Simulation summary

Within r2SCAN meta-GGA, TaNb2VC4 (space group P3m1) is found to have a frequency of the lowest Γ-point optical mode (negative values denote imaginary frequencies) of 95.43 cm-1.
Within r2SCAN meta-GGA, chalcopyrite silver indium telluride (ε_biax = -0.8% in the (100) plane) is found to have a frequency of the lowest Γ-point optical mode (negative values denote imaginary frequencies) of 28.15 cm-1.
Within r2SCAN meta-GGA, NiAu (space group P4/nmm) (2 GPa) is found to have a frequency of the lowest Γ-point optical mode (negative values denote imaginary frequencies) of 71.17 cm-1.
ZrIrZnIn (space group F-43m) was studied in DFT (PBEsol), where its frequency of the lowest Γ-point optical mode (negative values denote imaginary frequencies) equals 100.7 cm-1.